r²SCAN run on interstitial O2 molecule in InGaZnO4 (amorphous, 3 K/ps cooling), charge -2, as a peroxide ion, with O bonded to Zn at 1.95 Å, Zn at 2.11 Å, and O bonded to Ga at 1.96 Å, Zn at 2.09 Å (remark: a learned potential made the glass) finished: O-O bond length = 1.497 Å, highest harmonic wavenumber of the defect's atoms, with the host held = 864 cm-1, mean Bader charge of that O = -0.71 e
rev-vdW-DF2 run on O3/H(1 ML, fcc)/Ru(0001), not dissociated, surface concentration 0.99E14 cm-2 (remark: not checked against measurements; at best metastable, as a reacted form is lower in r2SCAN+rVV10; a bond of the surface opens) finished: adsorption energy (negative if bound) = -1.37 eV
ωB97M-V/SMD//B3LYP-D4 with 12 explicit outer waters run on aqueous half-reaction [Cr(OH)(H2O)5]²⁺ + H⁺ + e⁻ ⇌ [Cr(H2O)6]²⁺ (remark: the method's mean absolute error on like measurements is 0.19 V) finished: standard reduction potential vs SHE = -0.26 V
RPBE//rev-vdW-DF2 run on AlClF2* ⟶ AlF2* + Cl* at the Al-terminated (110) facet of γ-phase TiAl finished: activation barrier from the adsorbed reactant = 0.48 eV, energy of the transition state relative to the gas-phase reactant = -1.11 eV
optB88-vdW//rev-vdW-DF2 run on CH3CH(CH3)NCHCHNC(CH3)CH3 on the Al/Co-terminated (110) surface of CoAl (remark: the same calculation in rev-vdW-DF2 missed its lab check) finished: formation energy (against CH4(g), NH3(g) and H2(g)) = 5.63 eV
HSE06 run on ZrHfO4 in Pc, Ag-for-Hf substitution, ordered alloy, lowest-energy configuration for each charge state (remark: not checked against measurements) finished: change in formation energy at a hydrostatic volume change of -1.5% (charge -3, Fermi level at the valence band top) = 266 meV, change in formation energy at a hydrostatic volume change of +1.5% (charge -3, Fermi level at the valence band top) = -259 meV, change in formation energy at -2% biaxial strain in the (001) plane (charge -3, Fermi level at the valence band top) = 292 meV, change in formation energy at +2% biaxial strain in the (001) plane (charge -3, Fermi level at the valence band top) = -399 meV, change in formation energy at -1% strain under uniaxial stress along [100] (charge -3, Fermi level at the valence band top) = 0 meV, change in formation energy at +1% strain under uniaxial stress along [100] (charge -3, Fermi level at the valence band top) = -12 meV
HSE06 ΔSCF on r2SCAN geometries run on amorphous-phase In2O3, In atom (with a share of the trapped electrons; neighbours O at 2.13, 2.19, 2.28 and 2.61 Å; nearest metal In at 3.04 Å; 1.51 Å from the defect) at an O vacancy (charge 0; the missing O was bonded to 3 In; nearest metals In at 1.5 Å, In at 1.8 Å, In at 3.0 Å, In at 3.6 Å and In at 3.7 Å) (remark: not checked against measurements; a learned potential made the glass) finished: core-level In 3d binding-energy shift (relative to its element's mean in the defect-free film) = -0.14 eV
LC-ωPBE-D3(BJ)/SMD//B3LYP-D4 run on the aqueous cleavage of the Ga-P bond of Ga(OH)2(H2O)-PH2 (a cluster model of GaP) by acid hydrolysis with H3O⁺, 3 further explicit waters, etchant at 1 mol/L, hydrolysis (remark: this method missed its lab check; the change with temperature is unreliable; the metal has fewer neighbors than in many solids, so may react far more easily than its film; the metal may hold too few waters; ωB97M-V's barriers on metals are below measured ones) finished: log10 of the Eyring rate per bond in s⁻¹ (80 °C, 1 mol/L of etchant) = 5.0, log10 of the Eyring rate per bond in s⁻¹ (160 °C, 1 mol/L of etchant) = 4.5